{"formula": "NbO", "sg": "Pm-3m", "xc": "r2SCAN, for the best-conducting or the mean polarisation", "remark": "above a zero of ε1 at 1.41 eV that is too damped to count", "lowest plasmon resonance energy (max-conductivity or avg. polarization) [eV]": 6.78}
{"formula": "PrNdTe", "sg": "I4/mmm", "xc": "r2SCAN, for the best-conducting or the mean polarisation", "remark": "above a zero of ε1 at 2.93 eV that is too damped to count", "lowest plasmon resonance energy (max-conductivity or avg. polarization) [eV]": 12.99}
{"formula": "ThCu2Sn2", "sg": "P4/nmm", "xc": "r2SCAN, for the best-conducting or the mean polarisation", "remark": "above a zero of ε1 at 1.73 eV that is too damped to count", "lowest plasmon resonance energy (max-conductivity or avg. polarization) [eV]": 13.79}
{"formula": "Sc₂AsTe", "sg": "R3̄m", "case": "wavelength: 633, thickness: 10", "xc": "r2SCAN, for the best-conducting or the mean polarisation", "lowest plasmon resonance energy (max-conductivity or avg. polarization) [eV]": 1.13}